Formula	Case	Theory	Ir-H bond length in the first product (bond formed by the reaction) [Å]	Mayer's bond order for the new iridium-hydrogen bond in the first-listed product	q_Hirshfeld(Ir) in product 1 [e]	Newly formed Al–N bond distance in product 2 [Å]	Al–N Mayer bond order in the second product (new bond)	q_Hirshfeld(Al) in product 2 [e]
the gas-phase ligand exchange Ir(Me-amd)(CO)2 + AlH3 → IrH(CO)2 + AlH2(Me-amd)	Me-amd: N,N'-dimethylacetamidinate	ωB97X-D3(BJ)	1.54	0.97	-0.01	1.93	1.31	0.39